crystal, case, functional, remark, result
amorphous In-Ga-Zn oxide (In:Ga:Zn = 1:3:6), "O atom (bonded to 1 In, 2 Ga and 1 Zn; 3.18 Å from the defect) at two interstitial H from a split H2 (charge 0; as one H on metal and a hydroxyl; the metals nearest to either H are Zn at 1.7 Å, Zn at 1.8 Å, Ga at 2.3 Å, Zn at 2.5 Å and In at 2.7 Å)", HSE06 on r2SCAN geometries, such values missed their lab check; a learned potential made the glass, ¹⁷O quadrupolar coupling constant C_Q -2.24 MHz
a-InZnO (In:Zn = 5:1), "O atom (of a hydroxyl; neighbours Zn at 2.04 Å (which has 5 O), In at 2.23 Å (5 O), In at 2.36 Å (6 O); H at 0.992 Å; 0.99 Å from the defect) at interstitial H (charge +1; as a hydroxyl; nearest metals Zn at 2.4 Å, In at 2.6 Å, Zn at 2.7 Å, In at 2.7 Å and In at 2.8 Å)", r2SCAN meta-GGA, such values missed their lab check; a learned potential made the glass, ¹⁷O quadrupolar coupling constant C_Q -4.40 MHz; electric field gradient asymmetry parameter 0.67
a-InGaO (In:Ga = 2:1), "O atom (bonded to 3 In; 2.78 Å from the defect) at an O vacancy holding two H (charge +2; as one H on metal and a hydroxyl; the missing O was bonded to 2 In and 1 Ga; nearest metals Ga at 1.9 Å, In at 2.2 Å, In at 2.2 Å, In at 3.4 Å and In at 3.7 Å)", LAK on r2SCAN geometries, such values missed their lab check; a learned potential made the glass, ¹⁷O quadrupolar coupling constant C_Q 3.19 MHz
"amorphous multicomponent oxide with In, Ga and Zn cations in a mole ratio of 1:2:1", "O atom (bonded to 1 In and 2 Ga at 1.82 to 2.26 Å), no defects, quench #6", HSE06 on r2SCAN geometries, such values missed their lab check; a learned potential made the glass, ¹⁷O quadrupolar coupling constant C_Q 5.53 MHz